ZnTe (C222, No. 21) / HSE06 / median optical excitation energy 4.249 eV
Gd2Au2Sn (P4/mbm), (100) surface, 3.9 Å film / PBEsol+SOC / surface formation energy 1.22 J m-2
Ag3AsS4 (I-42m, No. 121) / optPBE-vdW (remark: doubtful: it includes the strain energy of another functional's geometry) / ΔHf -0.14 eV/atom
CaMg5Se6(010) surface (C2/m, No. 12), d_slab = 17.6 Å / r2SCAN / electron affinity 3.66 eV
SrAuCuGe2(100) surface (I-4m2, No. 119), d_slab = 4.3 Å / LDA (remark: doubtful: it includes the strain energy of another functional's geometry) / surface formation energy 1.19 J m-2
URhAl (P-62m, No. 189) / LDA / density of states N(E) averaged over approximately EF ± 0.4 eV 1.841 states/eV per atom / degree of spin polarisation around EF 47.20 % / highest spin moment of any atom 1.424 μ_B; vs measured: ordered moment 0.94 μB (ZrNiAl type, for U, polarized neutron diffraction)
FeCo2Pt (P4mm, No. 99) / optB86b-vdW / density of states N(E) averaged over approximately EF ± 0.2 eV 0.908 states/eV per atom / ⟨vF⟩ 3.262 10⁵ m/s / degree of spin polarisation around EF -54.56 % / highest spin moment of any atom 2.657 μ_B
Ag3Cu(100) surface (P4/nmm, No. 129), d_slab = 7.1 Å / r2SCAN+D3(BJ)-ATM / density of states N(E) averaged over approximately EF ± 0.2 eV 0.281 states/eV per atom
In5AsSb4 (R-3m), (11-20) surface, 8.4 Å film / HSE12s / density of states N(E) averaged over approximately EF ± 0.2 eV 0.478 states/eV per atom
Sc3Ir2Ga3 (P31m) / HSE06 / density of states N(E) averaged over approximately EF ± 0.4 eV 0.504 states/eV per atom
pentlandite FeCo8S8 / PBEsol / density of states N(E) averaged over approximately EF ± 0.4 eV 0.480 states/eV per atom
ScTiP (P4/nmm), neutral N interstitial, 48-atom cell / r2SCAN / density of states N(E) averaged over approximately EF ± 0.4 eV 0.710 states/eV per atom
Ga3Al2N2P3(100) surface (I-4m2, No. 119), d_slab = 7.2 Å / PBEsol (remark: doubtful: the cells may differ in a second way, such as a distortion that only some of them made, so their differences needn't come from the stated change) / calculated Eg^dir 0.438 eV
La4AgIn (P4/mmm), (110) surface, 11.1 Å film / optB86b-vdW (remark: doubtful: it includes the strain energy of another functional's geometry) / surface formation energy 0.89 J m-2
InGaPAs (Pmm2, No. 25), S substitutional on P (next to 2 Ga and 2 In), on 1 of 8 sublattice sites / LDA (remark: doubtful: it includes the strain energy of another functional's geometry) / substitution energy -0.11 eV
SnPtGe (F-43m), (110) surface, 6.6 Å film / HISS / work function φ 4.68 eV
FePtNi2 (I-4m2, No. 119), Mo substitutional on Fe, x_Mo = 20% / HSE06 / density of states N(E) averaged over approximately EF ± 0.4 eV 0.323 states/eV per atom / degree of spin polarisation around EF -23.33 % / net spin magnetisation per cell 22.36 μ_B / highest spin moment of any atom 3.544 μ_B
hexagonal Na3P(10-10) surface (P63/mmc, No. 194), d_slab = 17.1 Å / r2SCAN / surface formation energy 0.93 J m-2
MnPd5As (P4/mmm, No. 123), neutral Mn interstitial, 28-atom supercell, referenced to the pure elements / PBEsol / formation energy 0.70 eV
Mg2Pb2Se3Te(010) surface (P1, No. 1), d_slab = 4.2 Å / HISS+SOC / IP 5.78 eV
CaLaCuGa, slab cut parallel to the (110) plane, ~10 Å thick, outermost Ca replaced by Ba / PBEsol / mean nearest-neighbor separation 2.948 angstrom / distance between the outermost atomic planes 9.431 angstrom / shortest interatomic distance between a substituted site and the remainder of the film 3.310 angstrom
CdI2-type HfTe2, Zr substitutional on Hf, on 1 of 9 sublattice sites / r2SCAN+rVV10 (remark: doubtful: it includes the strain energy of another functional's geometry) / substitution energy -0.24 eV
AgBiSF2 (Cmcm), (100) surface, 7.6 Å film / HISS+SOC / calculated energy band gap 3.90 eV
Ge5Si(010) surface (P21/m, No. 11), film thickness: 4.0 Å, termination: H / HISS / electron affinity 2.51 eV